Calculated properties

[DFT (r2SCAN)] Sn2SrSe5 (C2/m): energy of formation = -0.88 eV per atom